Calculated properties

| formula | space group | system | method | result |
|---|---|---|---|---|
| Li2HfF6 | #162 | (10-10) facet, t_film = 12.9 Å | DFT-r2SCAN | electron affinity 0.9 eV |
| Li2NbBiO6 | #148 | (11-20) facet, t_film = 7.8 Å | MACE-MPA-0 (machine-learned potential) | surface energy 0.7 J/m² |
| NbWCN | Pmm2 | under -4.5% of biaxial strain in the (010) plane (on the ordered crystal's own axes) | DFT-r2SCAN | density of states within about 0.4 eV of the Fermi level 0.129 states/eV per atom |
| Ge7Si3 | #44 | - | GFN1-xTB (tight binding) | bulk modulus 74 GPa |